[PBEsol] CoCuAl₂ in #225, same cell size and shape as IrCuAl₂: average DOS within approximately ±0.2 eV of the Fermi level = 0.581 states/eV per atom, mean Fermi velocity ⟨vF⟩ = 5.096 10⁵ m/s, max. atomic spin moment ms = 0.000 μB, directionally averaged bare plasma frequency = 5.875 eV, orientation-averaged ρλ product = 8.269 10⁻¹⁶ Ω m²